{"formula": "Hf-Nb-Ru-Zn compound HfNb3Ru2Zn2", "sg": "I4mm", "xc": "r2SCAN+SOC", "remark": "doubtful: the cell and its end members may not have kept one structure", "enthalpy of mixing ΔH_mix from the P4/mmm end members Hf2RuZn and Nb2RuZn [meV/atom]": 41.33}